Q: What does TM give for ordered AlP<sub>0.8</sub>As<sub>0.2</sub> (space group Cm) (remark: doubtful)?
A: The average electron effective mass is 0.32 m_0.

Q: What does EAM (force field) give for Mo<sub>4</sub>W<sub>3</sub> (space group C2/m)?
A: The atomic volume is 15.8 Å3/atom.

Task: estimate the PBEsol result for a neutral iridium-on-sodium antisite defect (Ir<sub>Na</sub>) in IrRaNaH<sub>6</sub> (space group F-43m) (calculated in a cell of 36 atoms) (remark: doubtful).
Answer: computed width of the largest electronic gap close to E<sub>F</sub> 1.117 eV

Q: What does r2SCAN+rVV10 give for CoAs<sub>2</sub>O<sub>6</sub>(10-11) (space group P-31m) (6.1 Å thick film) (remark: not the ground state)?
A: The ionization potential (IP) is 6.90 eV.

Task: estimate the r2SCAN result for palladium incorporated on the copper sublattice (Pd<sub>Cu</sub>) (6-fold site) in Cu<sub>5</sub>Sc (space group P6/mmm) (doped with 10% palladium).
Answer: electronic density of states near the Fermi level (within about 0.4 eV) 0.502 states/eV per atom

Q: What does r2SCAN give for weberite-type TaY<sub>3</sub>O<sub>7</sub> (space group C222<sub>1</sub>)?
A: The computed bandgap energy is 4.04 eV.

Q: What does WC give for TaNa<sub>2</sub>CsSe<sub>2</sub>S<sub>2</sub> (space group Fmm2) (remark: doubtful: it includes the strain energy of another functional's geometry)?
A: The ΔH<sub>mix</sub> relative to CsNa<sub>2</sub>TaS<sub>4</sub> (I-42m) and CsNa<sub>2</sub>TaSe<sub>4</sub> (I-42m) is -5.072 meV/atom.

Q: What does HSE06+D3(BJ) give for WTaS<sub>2</sub>Se<sub>2</sub> (space group R3m)?
A: The electronic density of states near the Fermi level (within about 0.4 eV) is 0.287 states/eV per atom.

Q: What does PBEsol give for Sc<sub>3</sub>P (space group Pnma)?
A: The enthalpy of formation is -0.86 eV atom⁻¹.

Task: estimate the r2SCAN+SOC result for a neutral copper vacancy (V<sub>Cu</sub>) (site 2 of 3) in Sn<sub>3</sub>AlCu<sub>4</sub>La<sub>2</sub> (space group P-4m2) (calculated in a cell of 30 atoms).
Answer: electronic density of states near the Fermi level (within about 0.4 eV) 0.406 states/eV per atom

Q: What does HSE06+D3 give for a two-dimensional (2D) nanosheet of Sn<sub>2</sub>TeSe<sub>6</sub> (space group C2/m) (1-layer slab)?
A: The E<sub>vac</sub> − E<sub>CBM</sub> is 4.86 eV.

Task: estimate the HSE06 result for MoZrN<sub>2</sub>(0 1 0) (space group Pnma) (7.6 Å thick film).
Answer: electronic density of states near the Fermi level (within about 0.2 eV) 0.273 states/eV per atom

Q: What does LDA give for a neutral Hg vacancy (next to 4 S) in Hg2Zn5S6Se (space group P1) (28-atom cell, from the pure elements) (remark: doubtful: it includes the strain energy of another functional's geometry)?
A: The formation energy E<sub>f</sub> is 2.78 eV.

Q: What does PET-OMAD-S (machine-learned potential) give for a neutral Ge-on-Sn antisite in La2Cu2GeSn (space group P-6m2) (24-atom cell, from the pure elements)?
A: The formation energy E<sub>f</sub> is -0.21 eV.

Task: estimate the r2SCAN result for Ga<sub>5</sub>Mn<sub>2</sub>Ti (space group I4/mmm).
Answer: electronic density of states near the Fermi level (within about 0.2 eV) 0.327 states/eV per atom, electron spin polarization in an energy window around E<sub>F</sub> -22.72 %, G<sub>Hill</sub> 72.79 GPa, Hill-averaged Young's modulus 174.7 GPa, c<sub>11</sub> 194.4 GPa and c<sub>12</sub> 45.12 GPa

Task: estimate the TM result for a neutral gold vacancy (V<sub>Au</sub>) in AuTi<sub>4</sub>C<sub>2</sub>Sb (space group P-6m2) (32 atoms per supercell, pure elements as reference) (remark: doubtful: it includes the strain energy of another functional's geometry).
Answer: formation energy E<sub>f</sub> 2.04 eV

Task: estimate the PBEsol result for the (100) surface of Y2Sc3GaN6 (space group C2/m) (20.6 Å film).
Answer: E<sub>vac</sub> − E<sub>CBM</sub> 2.83 eV

Task: estimate the HSE06 result for a Ti substitutional on As in Fr2NaAsBr6 (space group Fm-3m, #225) (1 of 4 replaced).
Answer: net spin magnetisation per cell 1 Bohr magnetons and highest spin moment of any atom 0.906 Bohr magnetons

Task: estimate the PET-MAD-S 1.6+D3(BJ) (machine-learned potential) result for Rb2ZrCl4Br2 (space group I4/m) (remark: without LO-TO splitting).
Answer: top zone-centre optical mode 311 cm^-1

Task: estimate the HSE06 result for Cu<sub>3</sub>Ni<sub>2</sub>Pt(11-20) (space group P-6m2) (3.9 Å thick film).
Answer: computed bandgap energy 0.00 eV

Task: estimate the r2SCAN result for Rb8Na4Bi3As (space group Imm2).
Answer: enthalpy of formation -0.49 eV atom⁻¹

Q: What does r2SCAN give for Bi<sub>3</sub>Y<sub>6</sub>TeSe<sub>2</sub> (space group C2/m)?
A: The electronic density of states near the Fermi level (within about 0.4 eV) is 0.417 states/eV per atom.

Task: estimate the r2SCAN result for ordered Zr<sub>0.5</sub>Ti<sub>0.5</sub>Fe(1 1 0) (space group P4/mmm) (4.3 Å thick film) (remark: doubtful).
Answer: average nearest-neighbor distance 2.449 angstrom, slab thickness between the outermost nuclei 2.654 angstrom and minimum distance between any two atoms 2.387 angstrom

Q: What does PBEsol give for Bi substituting for Si in Co2HfSi2 (space group I4/mmm) (10% Bi)?
A: The lattice parameter a is 3.733 angstrom, the c is 9.729 angstrom, the ⟨d<sub>NN</sub>⟩ (dopant site, 5-fold coordination) is 2.482 angstrom and the relative change in mean atomic volume is 4.483 %.